Computed values

cubic Sr₂NiWO₆ was studied in PBEsol, where its energy of formation equals -2.40 eV per atom. Within PBEsol, AuAg₃ [R3̄m, #166] is found to have an energy of formation of -0.02 eV per atom. Within PBEsol, LiV₂O₄ [P2₁/m, #11] (remark: doubtful: it includes the strain energy of another functional's geometry) is found to have an energy of formation of -2.28 eV per atom. Pb₃ZrSn₂O₉ [P4mm, #99] was studied in r2SCAN (remark: doubtful: it includes the strain energy of another functional's geometry), where its energy of formation equals -1.95 eV per atom. As₂OSe₂ [P4/nmm, #129] was studied in MACE-MPA-0+D3(BJ) (machine-learned potential), where its energy of formation equals -0.32 eV per atom. Nb2O3Se [P3m1] was studied in PBE+D3(BJ), where its energy of formation equals -1.82 eV per atom. Rb2TaNbO6 [Fm-3m] was studied in revTPSS, where its energy of formation equals -2.49 eV per atom. Ta₂Nb₂TiWN₆ [P6̄, #174] was studied in PBE, where its energy of formation equals -1.10 eV per atom. SnGe₂Si₃N₈ [Pm, #6] was studied in PBE (remark: doubtful: it includes the strain energy of another functional's geometry), where its energy of formation equals -0.43 eV per atom. Cs2InAlH6 [Fm-3m] was studied in MACE-MPA-0 (machine-learned potential), where its energy of formation equals -0.15 eV per atom. Within PBE+SOC, NaBrF₂ [R3̄m, #166] is found to have an energy of formation of -1.71 eV per atom. Within PBEsol, Cd₂SnGeO₆ [R3, #146] (remark: doubtful: it includes the strain energy of another functional's geometry) is found to have an energy of formation of -1.50 eV per atom. HfTiSi₂O₈ [I4̄m2, #119] was studied in LDA (remark: doubtful: it includes the strain energy of another functional's geometry), where its energy of formation equals -3.48 eV per atom. rock-salt HgTe [Fm-3m] was studied in PBEsol, where its energy of formation equals -0.09 eV per atom. As measured, HgTe (F-43m) has a formation enthalpy of -0.176 eV/atom (298 K). CoNi₂Cu [P2/m, #10] was studied in MACE-MPA-0 (machine-learned potential), where its energy of formation equals 0.08 eV per atom. Within PET-OMAD-S (machine-learned potential), NbTiN₂ [R3m, #160] is found to have an energy of formation of -1.24 eV per atom.